First-principles data

* amorphous InGaZnO_x (In/Ga/Zn molar ratio 1/1/2), O atom (neighbours Ga at 1.83 Å (which has 3 O), Ga at 1.86 Å (4 O), Zn at 2.05 Å (4 O); 2.79 Å from the defect) at an O vacancy (charge +1; the missing O was bonded to 1 Ga and 3 Zn; nearest metals Ga at 1.8 Å, Zn at 2.1 Å, Zn at 2.2 Å, Zn at 2.2 Å and In at 2.9 Å): LAK on r2SCAN geometries (remark: a learned potential made the glass; it may ionize in a larger cell; this form is never the stable one in HSE06) site-projected s spin magnetisation (PAW sphere) 0.006 electrons, atomic p spin population (PAW sphere) 0.056 electrons
* InGaZnO₄ (amorphous), O atom (bonded to 1 In, 2 Ga and 1 Zn; 2.78 Å from the defect) at interstitial H (charge -1; as a hydroxyl; nearest metals Zn at 2.3 Å, Ga at 2.3 Å, In at 2.6 Å, Ga at 2.7 Å and Ga at 3.2 Å): r2SCAN meta-GGA (remark: not checked against measurements; a learned potential made the glass; it may ionize in a larger cell; metals trap two of the electrons, and in HSE06 such forms are almost never as stable as charge +1; includes a lasting rearrangement of the glass; without the cell's charged background, about 0.2 eV higher per unit of positive charge; with the core hole its sign may differ) initial-state contribution to the O 1s binding energy shift from the average over O atoms in the defect-free film -0.06 eV, O 1s binding energy shift in the initial-state approximation, relative to the same atom without the defect -0.43 eV
* LuSi (lutetium monosilicide) (Cmcm, no. 63), 0.2 at.% excess Lu: RPBE + transition-state theory with r2SCAN vibrations (remark: the same calculation in r2SCAN missed its lab check on diffusion in compounds; a lower path may exist) activation energy for net-transport (non-tracer) diffusion of whole formula units along the b axis at 300 °C 4.17 eV, lg(D_∥b/(cm²/s)) for net, non-tracer transport of complete formula units, T = 100 °C -57.1, lg(D_∥b/(cm²/s)) for net, non-tracer transport of complete formula units, T = 300 °C -37.4, lg(D_∥b/(cm²/s)) for net, non-tracer transport of complete formula units, T = 400 °C -31.9
* amorphous InGaZnO_x (In/Ga/Zn molar ratio 3/1/2), O atom (neighbours In at 2.16 Å (which has 5 O), In at 2.16 Å (5 O), Ga at 2.17 Å (5 O), In at 2.24 Å (6 O)), defect-free, quenched sample 4, 1 eV broadening, energy scale calibrated to ZnO's measured peak: r2SCAN with a full core hole (remark: not checked against measurements; a learned potential made the glass) oxygen K-edge photoabsorption cross section at peak 1 of 3 0.74 Mb, O K-edge absorption cross section at the 2nd of 3 peaks 0.55 Mb, maximum cross-section of the 3rd of 3 peaks in the O K-edge absorption spectrum 1.05 Mb
* amorphous Al2O3 with 7.2 OH per nm², tetrakis(dimethylamido)molybdenum adsorbed on a full inhibitor layer of (dimethylamino)trimethylsilane (bound by SiMe3(NMe2) + H* → SiC3H9* + C2H7N; 2.7 per nm²), less one molecule per cell,, 1.11 nm² cell: r2SCAN+rVV10 (remark: not checked against measurements; one patch of a glass that a learned potential made; the slab has a lower form) adsorption energy of the intact molecule, negative when bound -0.88 eV
* B-doped wurtzite GaN with B on 16.7% of cation sites, (0001) film at -1% biaxial strain, one quasi-random Ga40B8N48 cell, uniform polarization reversal through the layered hexagonal structure: HSE06 on r2SCAN+rVV10 geometries (remark: not checked against measurements) energy barrier for polarization reversal 419.8 meV per formula unit
* thermal ALD of Rh on Rh(111) from Rh(hfac)(CO)2, then N2O, doses: 10 Pa for 2 s then 100 Pa for 10 s, with 5 s purges, hfac: hexafluoroacetylacetonate: a mean-field microkinetic model on rev-vdW-DF2 (worse than guessing on published processes) (remark: this model missed its lab check; the model has no sink for the precursor's carbon, so any that stays limits growth; no growth of Rh, with solid C favoured; that may be false, as this functional puts deposition too far uphill) net per-cycle Rh growth at 100 °C 0.00 atoms/nm²
* substitutional point defect Ga_B in an unsupported h-BN monolayer: HSE06 hybrid DFT (remark: the conduction band edge is a weakly bound state; such values missed their lab check) (0/-) acceptor level below the conduction band 1.25 eV
* Ru(0001), with a quarter layer of O in hcp hollows (2×2), reaction Hf(NMe2)4 → C8H23HfN4* + H* (by C-H scission, on the surface's metal atoms; Hf(NMe2)4 = tetrakis(dimethylamido)hafnium), 1.01 nm² cell, gas at 10 Pa: transition-state theory on rev-vdW-DF2//r2SCAN+rVV10 (remark: this method missed its lab check on sticking probabilities; crowded by its periodic images; with estimated vibrations) Arrhenius activation energy at 250 °C, relative to the adsorbed state 0.59 eV, common logarithm of the forward reaction rate coefficient (per second, from the adsorbed state) at 250 °C 8.8, log10 of the reverse rate constant in s⁻¹ at 250 °C 12.6, log10 of the reactive uptake coefficient at 250 °C 0.0
* HCOOH(a) → COOH(a) + H(a) on the Ni(111) facet: r2SCAN+rVV10//rev-vdW-DF2 (remark: not checked against measurements) Δ_rE for separately adsorbed species -0.50 eV
* Ti adatom on Al/Ti-terminated Cmmm Al2Ti(010), ideal cut, lowest-energy termination, with the a axis shorter than b: RPBE (remark: the same calculation in r2SCAN missed its lab check on pure metals' adatoms; its lowest form is Ti on Al's site plus Al adatom; uses lower magnetic states in which it wasn't relaxed) activation energy for migration along [100] 0.71 eV, diffusion activation energy Q = E_f + E_m along [100], stoichiometric crystal at 300 °C 2.93 eV, diffusion barrier along [100] measured from the lowest-energy metastable state on the pathway 0.71 eV, diffusion barrier E_m perpendicular to [100] 0.71 eV, total activation energy of diffusion (E_form + E_mig), direction perpendicular to [100], stoichiometric crystal at 300 °C 2.93 eV, E_TS − E(lowest metastable state) on the migration path across [100] 0.71 eV
* neutral W atom interacting with a neutral Hg atom in vacuum, lowest electronic state found, head-on collision, by centre-of-mass energy: scalar-relativistic r2SCAN (remark: not checked against measurements) r_min at 300 eV 1.019 angstrom, r_min at 1000 eV 0.778 angstrom, r_min at 3000 eV 0.588 angstrom
* GaSb (gallium antimonide), Zn substituting for Ga (ZnGa), charge -1: r2SCAN meta-GGA Zn-Sb bond length (4 nearest Sb atoms) 2.62 angstrom, longitudinal force constant Φ_L(Zn–Sb) for the 4 Sb atoms nearest to Zn 4.4 eV/Å²
* MgCl2(10-14), reaction Mg(CH3)* + Cl* → Mg vacancy + MgCl(CH3)(g) at a top Mg atom (originally bonded to 5 Cl), 1.56 nm² cell: RPBE//r2SCAN+rVV10 (remark: not checked against measurements) energy cost of releasing the etch product from the surface into the gas phase 1.38 eV
* reaction SiHOCH(CH2N(CH3)2)(CH3)* → dmap* + SiH* on Ni/Si-terminated NiSi(010) (axes b < a < c), dmap: 1-dimethylamino-2-propoxide: rev-vdW-DF2 stretched O-Si bond length in the TS geometry (bond breaking) 2.11 angstrom, ν_imag of the transition state (magnitude, slab frozen) 50 1/cm, net atomic Bader charges summed over the adsorbate in the transition state -0.42 e, ΔE_ZPE‡ for the forward reaction 0.00 eV
* Si(100)-(2×1), with one H on each dimer atom, C atom (in C6H10; bonded to 2 H and 2 C; one of 2 alike) of reacted 3-hexyne (inserted into a surface Si-Si bond), coverage 0.85 per nm²: PBEsol ΔSCF on r2SCAN+rVV10 geometries (remark: other products may be lower) E_B(C 1s) (adsorbate-free surface E_vac = 0, calibrated to one experimental line) 289.54 eV
* SiBrCl(ads) → SiBr(ads) + Cl(ads) on Si-terminated Mo₃Si(110): harmonic transition-state theory on RPBE//rev-vdW-DF2 base-10 logarithm of the forward reaction rate constant in s⁻¹ at 200 °C 7.7, base-10 logarithm of the forward reaction rate constant in s⁻¹ at 300 °C 8.6, base-10 logarithm of the forward reaction rate constant in s⁻¹ at 400 °C 9.2, log10 k_b (s⁻¹ per site, unit coverages) at 300 °C 8.6
* amorphous In-Ga-Zn oxide (In:Ga:Zn = 1:3:2), Ga atom (bonded to 4 O at 1.85 to 1.97 Å), defect-free, quenched sample 4: r2SCAN meta-GGA (remark: such values missed their lab check; a learned potential made the glass) quadrupole interaction constant C_Q of the ⁷¹Ga nucleus -20.0 MHz, electric field gradient asymmetry parameter 0.87
* reaction AlH3(N(CH3)3)* → AlH3* + N(CH3)3* on Al/Ni-terminated NiAl(110) precovered with 12.8 Al per nm², 0.94 nm² cell: r2SCAN+rVV10//rev-vdW-DF2 (remark: the same calculation in rev-vdW-DF2 missed its lab check on clean surfaces' barriers; only an estimate, as no saddle converged) transition-state energy relative to the adsorbed reactant 0.82 eV, transition-state level on the energy profile, with the gas-phase reactant as zero -0.42 eV
* amorphous SiO₂ with 4.1 OH groups/nm², Si atom (in Cl4Si2; bonded to Cl and Si, and to 2 O of the surface) of the adsorbed product of the step O-H* + O-Si(SiCl3)Cl2* → (O)2Si(SiCl3)Cl* + HCl (earlier: Si2Cl6 binds at O-H and loses Cl as HCl; SiCl3 = trichlorosilyl), coverage 0.69 per nm²: HSE06 ΔSCF on r2SCAN+rVV10 geometries (remark: not checked against measurements; one small patch, and a learned potential made the glass; the surface is metastable, as it has a lower form; the product may have lower forms) Si 2p3/2 binding energy shift relative to Si bonded to 3 Cl and Si in gas-phase Si₂Cl₆ -0.64 eV
* amorphous InGaZnO_x (In/Ga/Zn molar ratio 5/1/6), In atom (bonded to 6 O; 3.50 Å from the defect) at an O vacancy holding two H (charge 0; as two H on metals; the missing O was bonded to 1 In and 3 Zn; nearest metals Zn at 1.9 Å, Zn at 1.9 Å, In at 2.1 Å, Zn at 2.2 Å and In at 3.6 Å): r2SCAN meta-GGA (remark: such values missed their lab check, which had only other elements; a learned potential made the glass) QCC C_Q for In-115 -164 MHz, electric field gradient asymmetry parameter 0.63
* fluorinated wz-ZnO(101̄0), 11.9 F nm⁻², ligand transfer F* + Zn(C2H5)2 → C2H5* + ZnF(C2H5), which hands C2H5 to a top Zn atom (originally bonded to 4 F and 1 O), 1.34 nm² cell: r2SCAN+rVV10 (remark: its electronic state is in doubt; other bonds change too; the saddle may be that of another motion; the surface is metastable, as it has a lower form) ZPE(TS) − ZPE(adsorbed state) 0.01 eV
* CFCO(a) → CCO(a) + F(a) on the Cu(111) facet: optB88-vdW//rev-vdW-DF2 (remark: the same calculation in rev-vdW-DF2 missed its lab check) transition-state energy relative to the adsorbed reactant 0.22 eV
* reaction SiHBr2* → SiBr2* + H* on Si-terminated ZrSi2(021) (axes c < a < b): harmonic transition-state theory on RPBE//rev-vdW-DF2 base-10 logarithm of the forward reaction rate constant in s⁻¹ at 200 °C 9.0, base-10 logarithm of the forward reaction rate constant in s⁻¹ at 300 °C 9.7, base-10 logarithm of the forward reaction rate constant in s⁻¹ at 400 °C 10.2, log10 k_b (s⁻¹ per site, unit coverages) at 300 °C 5.7
* the reaction SiF3I* → SiF2I* + F* on Si-terminated C49-TiSi2(021) (axes a < c < b): harmonic transition-state theory on RPBE//rev-vdW-DF2 (remark: a pose with a barely broken bond is lower; the path may rise further; only an estimate, as no saddle converged) log10 k_b (s⁻¹ per site, unit coverages) at 300 °C 5.8
* gaseous Cu(NEtMe)⁻, doublet, anion of: (ethylmethylamido)copper: ωB97X-D3(BJ) zero point energy (ZPE) 2.929 eV
* Hf (hafnium) (P6₃/mmc, no. 194), interstitial O atom (Oᵢ), under 1 bar each of H2O and H2, if no compound forms: r2SCAN meta-GGA (remark: this method missed its lab check on heats of solution; beyond the dilute limit, so only a formal value) base-10 logarithm of the solid solubility of oxygen at 100 °C in atoms per matrix atom 47.9, base-10 logarithm of the solid solubility of oxygen at 400 °C in atoms per matrix atom 25.7, base-10 logarithm of the solid solubility of oxygen at 800 °C in atoms per matrix atom 15.5
* Ag (silver) (Fm3̄m, no. 225), freestanding (111) thin film (t = 0.95 nm), 4 atomic layers, 300 K, current along [10-1]: RPBE on rescaled r2SCAN geometries (remark: not checked against measurements) Sharvin conductance per width G_Sh/W at a Fermi-level offset of -0.2 eV 10.8 G₀/nm, Sharvin conductance per width G_Sh/W at a Fermi-level offset of -0.1 eV 10.9 G₀/nm, Sharvin conductance per width G_Sh/W at a Fermi-level offset of +0.1 eV 11.3 G₀/nm, Sharvin conductance per width G_Sh/W at a Fermi-level offset of +0.2 eV 11.4 G₀/nm
* C diffusion toward the bulk at the W(110) surface, 1.8 C atoms/nm², from its most stable site on the surface to that up to 2.15 Å deep: BEEF-vdW on rescaled rev-vdW-DF2 geometries overall activation barrier E_a (not ZPE-corrected) 2.32 eV
* one Ni atom on free-standing monolayer h-BN with a divacancy, where it lands: r2SCAN+rVV10 (remark: this method missed its lab check) perpendicular distance from the mid-plane of the sheet 0.51 angstrom
* nitrogen vacancy near the interface of silicon (001) with Si₂N₂O, 0.4 Å into the Si from interface 2, at a site bonded to 3 Si: HSE06 hybrid DFT (remark: one site in one model) total spin magnetic moment (q = -1) 0.00 μB, minimum silicon–silicon separation across the vacancy in the -1 charge state 2.45 angstrom
* amorphous HfO₂ with 6.7 OH/nm², reaction O-H* + HfCp(NMe2)3 → O-Hf(C5H5)(NMe2)2* + HNMe2 (HfCp(NMe2)3 = (cyclopentadienyl)tris(dimethylamido)hafnium) at a full inhibitor layer of pivalic acid (bound by tBuCOOH + OH* → C5H9O2* + H2O; 3.3 per nm²), 1.19 nm² cell: HSE06-D3(BJ)//r2SCAN+rVV10 (remark: not checked against measurements; a surface atom is drawn up, over an unknown barrier; an unconfirmed saddle; one patch of a glass that a learned potential made) transition-state energy relative to the separated reactants 2.04 eV, activation barrier from the adsorbed state 2.73 eV, change in transition-state energy on inhibition, inhibited minus uninhibited, most favourable site on each surface 3.79 eV